1. FrRb2TaO4 (I-42m), lattice parameters set to FrK2TaO4 values: hybrid DFT (HSE06) calculated band gap 5.02 eV
2. MoIr5 (Cmmm): PET-OMat-S (machine-learned potential) volume 14.6 Å³ per atom
3. YNbSe4 (C2/c), (010) biaxial strain, ε = +1%: TASK calculated smallest direct gap 0.622 eV
4. ScSbV2O8 (P2): hybrid DFT (HSE06) calculated band gap 3.62 eV